DFT results

[r2SCAN] ordered In0.25Ga0.75N in Cmc2_1, orthorhombic: net magnetization = 0.00 μ_B/atom